DFT results

[r2SCAN+rVV10] alpha-cristobalite SiO2 (101) surface carrying 4.9 × 10¹⁴ single silanols/cm², band of the O-H stretch of hydrogen-bonded OH bonded to Hf and Si (one mode per cell) at the reacting site after the step O-HfCl3* + H2O2 → O-HfCl2(OOH)* + HCl (earlier: HfCl4 binds at O-H and loses Cl as HCl), slab model with a cell area of 1.6 nm² (remark: not checked against measurements; the product may have lower forms): infrared intensity per cell for polarization perpendicular to the surface = 14 km/mol